Computed values

## Ag3Po (Pmmn, no. 59)
r2SCAN results
enthalpy of formation: 0.07 eV atom⁻¹

## rutile ZnF2 (P42/mnm)
HSE06 results
enthalpy of formation: -2.50 eV atom⁻¹
observed: formation enthalpy -764 kJ/mol (tetragonal)

## CaScHf3N5(301) (C2/m, no. 12)
r2SCAN results
work function Φ: 1.77 eV

## Na4LiCu5O6F2 (P21/m, no. 11)
r2SCAN results
enthalpy of formation: -1.47 eV atom⁻¹

## MgNiO3 (P-31c), (0001) surface
HSE06, as a correction to r2SCAN+rVV10 results
HSE06 ionization potential: 9.29 eV
depth of the HSE06 conduction band edge below the vacuum level at the most stable surface: 6.46 eV

## CsCdAs (P4/nmm, no. 129), temperature: 300
Boltzmann equation in r2SCAN+rVV10 results
isotropic average of the lattice thermal conductivity tensor at 300 K (Boltzmann transport, r2SCAN meta-GGA): 1.73 W/m·K
lattice thermal conductivity along the least conductive direction at 300 K (BTE, r2SCAN): 0.77 W/m·K
max-to-min anisotropy ratio of the phonon thermal conductivity at 300 K from r²SCAN BTE calculations: 2.86
mean fractional phonon linewidth at T = 300 K from r²SCAN Boltzmann transport calculations: 3.26 %
wave-like tunneling fraction of the lattice thermal conductivity at 300 K from the Boltzmann transport equation with r2SCAN: 4.01 %

## Ba5Ru2O9I2 (P63/mmc, no. 194)
HSE06 results
theoretical minimum vertical gap between the valence and conduction bands: 2.83 eV

## AcNi5 (P6/mmm, no. 191)
r2SCAN results
shear modulus: 55 GPa
Young's modulus: 144 GPa

## YCdGaGe (P-3m1)
r2SCAN results
average volume per atom: 22.3 Å³ per atom

## Mg2PtTi2O8(100) (C2/m, no. 12)
r2SCAN results
ionisation energy: 5.34 eV

## Zn8TeSe4S3 (P3m1, no. 156)
r2SCAN results
net magnetization: 0.00 μB per atom

## LiAg4F5 (I4, no. 79), without spin polarization
r2SCAN results
density: 6.93 g/cc
crystal binding energy relative to isolated atoms: 3.29 eV atom⁻¹